DFT results

Within SCAN, CoNi$_4$Al$_3$Si$_2$ (Amm2) (remark: doubtful: it includes the strain energy of another functional's geometry) is found to have an excess enthalpy over a mechanical mixture of Cmmm CoNi$_4$Al$_5$ and Cmmm CoNi$_4$Si$_5$ of -45.74 meV per atom.